First-principles data

Task: estimate the r²SCAN result for PdNi4Sc5 (P4/mmm).
Answer: ε_1 at 633 nm -1.8 and imaginary part of the dielectric function at 633 nm 6.6

Task: estimate the r²SCAN result for Fe2EuSi2 (I4/mmm).
Answer: PDOS(E_F) of europium 5d orbitals per eV per atom of Eu 0.36, PDOS(E_F) of europium 4f orbitals per eV per atom of Eu 1.23, PDOS(E_F) of iron 3d orbitals per eV per atom of Fe 0.66 and PDOS(E_F) of silicon 3p orbitals per eV per atom of Si 0.15

Q: What does r²SCAN give for AuTi3C (P21/m)?
A: The ε_1 at 633 nm is -0.79 and the imaginary part of the dielectric function at 633 nm is 21.

Task: estimate the HSE result for LuNi7O12 (Im-3).
Answer: largest absolute integrated magnetization in any Ni atomic sphere 1.10 Bohr magnetons

Q: What does r²SCAN+rVV10 give for MgCu2SiTe4 (I-42m)?
A: The absolute value of the nuclear quadrupole coupling constant of magnesium is 3.11 MHz, the position of the highest-frequency peak in the magnesium NQR spectrum is 0.934 MHz, the Si-site V_zz is 0.045 ×10²¹ V/m², the asymmetry parameter η of the Si EFG tensor is 0.00, the Te-site V_zz is 42.4 ×10²¹ V/m² and the asymmetry parameter η of the Te EFG tensor is 0.02.

Task: estimate the r²SCAN result for PbRbFr2F6 (Fm-3m).
Answer: Pb-site V_zz 0.00 ×10²¹ V/m², F-site V_zz 6.97 ×10²¹ V/m² and asymmetry parameter η of the F EFG tensor 0.00

Q: What does r²SCAN give for Ta2O9Te2 (P21/c)?
A: The stiffness coefficient c11 is 97.4 GPa, the stiffness coefficient c12 is 28.7 GPa, the stiffness coefficient c13 is 27.9 GPa, the stiffness coefficient c22 is 86.1 GPa, the stiffness coefficient c23 is 41.0 GPa and the stiffness coefficient c33 is 110 GPa.

Q: What does r²SCAN give for Cu8Au4In (Pmm2)?
A: The 450 nm reflectance is 60 %, the 550 nm reflectance is 67 %, the 633 nm reflectance is 70 % and the 650 nm reflectance is 70 %.

Q: What does r²SCAN give for Al4Zn3Ag2 (P3m1)?
A: The bandwidth of hyperbolic dispersion is 0.00 eV and the mean imaginary part of the interband dielectric function from 800 to 2500 nm is 134.

Q: What does r²SCAN give for Ir8Ni2V (C2/m)?
A: The avg. Bader vol. (V) is 8.2 Å³, the avg. Bader vol. (Ni) is 10.0 Å³ and the avg. Bader vol. (Ir) is 15.0 Å³.

Task: estimate the r²SCAN result for LaY2ZrN4 (P2/m).
Answer: stiffness coefficient c46 3.2 GPa

Task: estimate the r²SCAN result for Y5P4O (I4).
Answer: electronic DOS at the Fermi energy 0.19 per eV per atom